a-InGaZnO4 (low density, 5.24 g/cc), O atom (bonded to 2 Ga and 1 Zn at 1.84 to 1.97 Å), quenched sample no. 2, free of defects
functional: LAK on r2SCAN geometries
remark: such values missed their lab check; a learned potential made the glass
nuclear quadrupole coupling constant C_Q of ¹⁷O: 4.22 MHz